First-principles data

bare Mo(110) versus 4H-SiC(0001), with one H on each top Si atom, initial uptake of MoO2Cl2 after the inhibitor (dimethylamino)trimethylsilane (100 Pa; a layer with a one-molecule gap in each cell wherever it stays), precursor partial pressure 10 Pa by transition-state theory on rev-vdW-DF2//r2SCAN+rVV10 (no better than guessing on published processes) (remark: this method missed its lab check on sticking probabilities; first steps on ideal surfaces, not a film's selectivity; this approach missed its lab check on selectivity; uptake on Mo(110) may be too high) -> log10 of the uptake rate on Mo(110) over that on H-terminated SiC (250 °C) 13.7